Computed values

GeI3Br4 (space group Amm2) | r2SCAN+rVV10 | optical absorption per unit volume of a small spherical particle in water between 400 and 700 nm: 5.9 μm²/μm³ | optical absorption per unit volume of a small spherical particle in water between 700 and 1350 nm: 17 μm²/μm³
Cs3ZnCl5 (space group I4/mcm) | r2SCAN+rVV10 | formation energy from the elements: -2.11 eV per atom
GaPtNb$_2$ (space group P2$_1$/m, no. 11) | r2SCAN (remark: metallic, and in good metals electrons carry most of the heat) | Pugh's ratio B/G: 3.32 | longitudinal sound velocity: 4.90 km/s | S-wave velocity V$_S$: 2.27 km/s | v$_m$: 2.56 km/s | θ$_D$: 300 K | minimum lattice thermal conductivity κ$_{min}$: 0.82 W m-1 K-1
Tl$_2$Rb$_2$S$_3$ (space group C2/m, no. 12) | r2SCAN+rVV10 | electron effective mass for density of states calculations: 1.0 m_0 | conduction-band effective DOS at 300 K: 2.6e+19 cm^-3 | E$_{CB2}$ − E$_{CB1}$: 1.22 eV | hole effective mass: 1.2 m_0 | valence-band density-of-states effective mass: 3.7 m_0 | VB effective density of states at 300 K: 1.8e+20 cm^-3
OsCa$_2$NaO$_6$ (space group P2$_1$/c, no. 14) | HSE06 | calculated minimum direct band gap: 1.22 eV
Tl3Pu2VSe6 (space group C2/m) | HSE06 | calculated band gap: 0.78 eV
Zn$_2$Pt$_3$La$_2$ (space group Cmcm, no. 63) | r2SCAN | electric field gradient V$_{zz}$ at Zn: -2.11 ×10²¹ V/m² | electric field gradient asymmetry η at the zinc nucleus: 0.18 | magnitude of e²qQ/h at the Zn site: 6.23 MHz | frequency of the uppermost Zn NQR line: 1.86 MHz
C$_{16}$H$_{14}$N$_4$O$_5$ (space group P$\bar{1}$, no. 2) | r2SCAN+rVV10 | electron effective mass for density of states calculations: 3.4 m_0 | conduction-band effective DOS at 300 K: 1.6e+20 cm^-3 | E$_{CB2}$ − E$_{CB1}$: 0.03 eV | hole effective mass: 4.0 m_0 | valence-band density-of-states effective mass: 4.0 m_0 | VB effective density of states at 300 K: 2e+20 cm^-3